Simulation summary

K2LiYb3S6 (No. 12)
functional: r2SCAN meta-GGA
remark: doubtful: a missing or small moment may come from starting with too little spin, or none
average DOS within approximately ±0.4 eV of the Fermi level: 2.669 states/eV per atom

Mn4HgO5 (No. 87), magnetic ordering: ferromagnetic
functional: mBEEF
average DOS within approximately ±0.4 eV of the Fermi level: 0.265 states/eV per atom
spin polarization P close to the Fermi level: 84.24 %
max. atomic spin moment ms: 4.469 μ_B

V2Mn (No. 139)
functional: HSE06 hybrid DFT
average DOS within approximately ±0.2 eV of the Fermi level: 0.374 states/eV per atom
avg. Fermi velocity vF: 5.844 10⁵ m/s

In4Al3As4Sb3 (No. 160)
functional: DFT (PBEsol)
ΔHf: -0.2 eV per atom

TaNi2Al2Ge (No. 139)
functional: HSE06 hybrid DFT
calculated Eg: 0.0 eV

La4GaSnGe4 (P4/m)
functional: r2SCAN meta-GGA
crystallographic density Dx: 6.623 g/cc
avg. NN distance rNN: 2.865 Å
unit cell dimension a: 7.623 Å
cell length c: 4.464 Å
mean distance between the gallium site and the 4 closest atoms: 3.011 Å

KYS2 (No. 194)
functional: CHGNet 0.3.0 (machine-learned potential)
Hill-averaged shear modulus GH: 13.65 GPa
VRH Young's modulus: 36.23 GPa
elastic stiffness c11: 54.73 GPa
elastic stiffness c12: 27.14 GPa
elastic stiffness c13: 25.29 GPa
elastic stiffness c33: 49.77 GPa

EuFCl (No. 129), +2% [001] uniaxial strain, lateral dimensions fixed
functional: r²SCANh
calculated Eg: 1.9 eV

SrMgPd2Zn (No. 119)
functional: PET-MAD-S 1.6 (machine-learned potential)
lowest zone-center optical phonon frequency (negative if imaginary): 94.19 cm^-1

IrRu8 (I4/mmm)
functional: HSE06 hybrid DFT
calculated Eg: 0.0 eV

BaSrTa2O6 (No. 123)
functional: MACE-MPA-0 (machine-learned potential)
Hill-averaged shear modulus GH: 71.33 GPa
VRH Young's modulus: 187.9 GPa
elastic stiffness c11: 321.2 GPa
elastic stiffness c12: 97.05 GPa
elastic stiffness c13: 95.61 GPa
elastic stiffness c33: 320.4 GPa

C16H10ZnN4O2 (P-1)
functional: r2SCAN meta-GGA
hole conductivity effective mass (directional harmonic mean): 2.699 m₀

FeCo2B (No. 62), (100) in-plane biaxial strain of -0.5%
functional: DFT (PBEsol)
cell volume per atom: 9 Å3/atom

gamma-ZrH (No. 131), (001) in-plane biaxial strain of +0.8%
functional: r2SCAN meta-GGA
remark: doubtful
average DOS within approximately ±0.2 eV of the Fermi level: 0.438 states/eV per atom
avg. Fermi velocity vF: 3.466 10⁵ m/s

KInAs (No. 12)
functional: DFT (PBEsol)
lowest zone-center optical phonon frequency (negative if imaginary): 71.63 cm^-1

Sc2Sn3 (No. 71)
functional: r2SCAN meta-GGA
cell volume per atom: 25 Å3/atom

NaBaTiBiO6 (No. 216), (001) in-plane biaxial strain of +0.5%
functional: SevenNet-0+D3(BJ) (machine-learned potential)
energy relative to the unstrained structure: 0.596 meV per atom
mean in-plane stress σ∥ (positive = tensile): 1.381 GPa

RhNi2Cu2Al5 (No. 99), (001) in-plane biaxial strain of +1%
functional: r²SCAN+SOC
average DOS within approximately ±0.2 eV of the Fermi level: 0.349 states/eV per atom
mean in-plane stress σ∥ (positive = tensile): 1.812 GPa

NaAg2AlCl6 (Fm-3m)
functional: HSE06 hybrid DFT
crystallographic density Dx: 3.326 g/cc
avg. NN distance rNN: 2.568 Å
unit cell dimension a: 9.849 Å
mean radius of the first coordination shell around the chlorine site: 2.298 Å

Ag6AsPS6 (R3)
functional: DFT (PBEsol)
hole conductivity effective mass (directional harmonic mean): 0.510 m₀

FePdS2 (P-6m2), on the lattice of VPdS2
functional: DFT (PBEsol)
bulk modulus: 94 GPa

AgAuPbO2 (C2/c)
functional: r2SCAN meta-GGA
calculated smallest direct gap: 1.300 eV

CaLaPTe (No. 160)
functional: DFT (PBEsol)
ΔHf: -1.6 eV per atom

ZrSeTe (No. 156), (0001) in-plane biaxial strain of -1.2%
functional: r²SCAN+rVV10
average DOS within approximately ±0.2 eV of the Fermi level: 0.208 states/eV per atom
energy relative to the unstrained structure: 2.370 meV per atom
mean in-plane stress σ∥ (positive = tensile): -1.210 GPa